DFT results

La3IrIn4 (I4/mcm) was studied in r²SCAN, where its E_form equals -0.56 eV atom⁻¹. Within r²SCAN, Cr2RhO6 (chromium rhodium oxide) (#136) is found to have an E_form of -1.78 eV atom⁻¹. Be4ZrN4 (P2/c) was studied in r²SCAN, where its E_form equals -1.22 eV atom⁻¹. the Ni-Pd-Pt compound NiPd2Pt2 (#123) was studied in r²SCAN, where its E_form equals -0.08 eV atom⁻¹. KAlTe2 (I-42d) was studied in r2SCAN+rVV10, where its E_form equals -0.91 eV atom⁻¹. Within r²SCAN, the Sc-Nb-Mn-Al compound ScNbMnAl3 (#186) is found to have an E_form of -0.41 eV atom⁻¹. Within HSEsol, Mg3ZnS4 (I-42m) is found to have an E_form of -1.41 eV atom⁻¹. Within r2SCAN+rVV10, BaHgS2 (barium mercury sulfide) (#205) is found to have an E_form of -1.36 eV atom⁻¹. Nb2S4Se2W (#8) was studied in optB86b-vdW, where its E_form equals -0.95 eV atom⁻¹. Within r²SCAN, B2LuO6Sc (#148) is found to have an E_form of -3.30 eV atom⁻¹. Within PBE0, Ba3MgO8Si2 (#164) is found to have an E_form of -3.07 eV atom⁻¹. Ta6Au5C4 (tantalum gold carbide) (#164) was studied in r²SCAN, where its E_form equals -0.44 eV atom⁻¹.